Ni3CoF8 in C222
functional: r²SCAN+U
total magnetic moment per atom: 0.42 μB/atom

YZrBi in No. 129
functional: r²SCAN+rVV10
total magnetic moment per atom: 0.17 μB/atom

KPuTeS in No. 160
functional: r²SCAN+rVV10
total magnetic moment per atom: 1.25 μB/atom

La6AsO12 in No. 148
functional: r2SCAN
total magnetic moment per atom: 0.05 μB/atom

Ba2LaIrO6 in No. 12
functional: r2SCAN
total magnetic moment per atom: 0.20 μB/atom

TiTaO4 in No. 7
functional: r²SCAN+U
total magnetic moment per atom: 0.17 μB/atom

MgCoRu2C in No. 123
functional: r2SCAN
total magnetic moment per atom: 0.00 μB/atom

RuRh2Pt3 in P21/m
functional: r2SCAN
total magnetic moment per atom: 0.00 μB/atom